Calculated properties

Calculations on ThOs2SiC in Cmcm, no. 63 with the bands' velocities (r2SCAN, with PBEsol's spin-orbit correction) yield a Drude plasma frequency calculated with r2SCAN of 2.57 eV. With r2SCAN, we obtain for Nb3AlC2 in P63/mmc, no. 194 a Drude plasma frequency calculated with r2SCAN of 2.37 eV, an electrical resistivity of a square nanowire 8 nm wide at 300 K (r2SCAN) of 83.8 μΩ·cm, a ρph(77 K) from Ziman's formula with r2SCAN of 5.21 μΩ·cm, a Drude momentum relaxation time at T = 300 K calculated with r²SCAN of 14.9 fs, a temperature coefficient of the phonon-limited resistivity at 300 K in r2SCAN of 0.457 % per K and a resistivity anisotropy ρ_max/ρ_min (r2SCAN) of 1.62. Calculations on Ho3P2S in Immm with r2SCAN yield a Drude plasma frequency calculated with r2SCAN of 4.60 eV, an electrical resistivity of a square nanowire 8 nm wide at 300 K (r2SCAN) of 29.4 μΩ·cm, a ρph(77 K) from Ziman's formula with r2SCAN of 2.00 μΩ·cm, a Drude momentum relaxation time at T = 300 K calculated with r²SCAN of 16.1 fs, a phonon-limited (1/ρ)(dρ/dT) at T = 300 K of 0.377 % per K and a resistivity anisotropy ρ_max/ρ_min (r2SCAN) of 1.07. With r2SCAN, we obtain for BiSc6Se5 in C2/m, no. 12 a Drude plasma frequency calculated with r2SCAN of 3.42 eV, an electrical resistivity of a square nanowire 8 nm wide at 300 K (r2SCAN) of 86.9 μΩ·cm, a ρph(77 K) from Ziman's formula with r2SCAN of 13.79 μΩ·cm, a Drude momentum relaxation time at T = 300 K calculated with r²SCAN of 5.5 fs, a temperature coefficient of the phonon-limited resistivity at 300 K in r2SCAN of 0.353 % per K and a resistivity anisotropy ρ_max/ρ_min of 1.54. Calculations on Ir2HfSi in Cmcm with r2SCAN yield a Drude plasma frequency calculated with r2SCAN of 3.30 eV, an electrical resistivity of a square nanowire 8 nm wide at 300 K (r2SCAN) of 41.5 μΩ·cm, a ρph(77 K) from Ziman's formula with r2SCAN of 10.66 μΩ·cm, a Drude momentum relaxation time at T = 300 K calculated with r²SCAN of 8.0 fs, a phonon-limited (1/ρ)(dρ/dT) at T = 300 K of 0.353 % per K and a resistivity anisotropy ρ_max/ρ_min (r2SCAN) of 2.90. Calculations on Ta6Si5 in Ibam, no. 72 with r2SCAN yield a Drude plasma frequency calculated with r2SCAN of 2.70 eV, an electrical resistivity of a square nanowire 8 nm wide at 300 K (r2SCAN) of 83.1 μΩ·cm, a ρph(77 K) from Ziman's formula with r2SCAN of 16.59 μΩ·cm, a Drude momentum relaxation time at T = 300 K calculated with r²SCAN of 6.9 fs, a phonon-limited (1/ρ)(dρ/dT) at T = 300 K of 0.363 % per K and a resistivity anisotropy ρ_max/ρ_min (r2SCAN) of 2.25. With r2SCAN, we obtain for La5AlTe4 in I4/m, no. 87 a Drude plasma frequency calculated with r2SCAN of 2.87 eV, an electrical resistivity of a square nanowire 8 nm wide at 300 K (r2SCAN) of 53.1 μΩ·cm, a ρph(77 K) from Ziman's formula with r2SCAN of 7.45 μΩ·cm, a Drude momentum relaxation time at T = 300 K calculated with r²SCAN of 15.0 fs, a temperature coefficient of the phonon-limited resistivity at 300 K in r2SCAN of 0.351 % per K and a resistivity anisotropy ρ_max/ρ_min (r2SCAN) of 1.34. Calculations on TaMoBeB in Amm2, no. 38 with r2SCAN yield a Drude plasma frequency calculated with r2SCAN of 2.70 eV, an electrical resistivity of a square nanowire 8 nm wide at 300 K (r2SCAN) of 44.4 μΩ·cm, a ρph(77 K) from Ziman's formula with r2SCAN of 1.76 μΩ·cm, a Drude momentum relaxation time at T = 300 K calculated with r²SCAN of 35.7 fs, a temperature coefficient of the phonon-limited resistivity at 300 K in r2SCAN of 0.425 % per K and a resistivity anisotropy ρ_max/ρ_min of 1.67.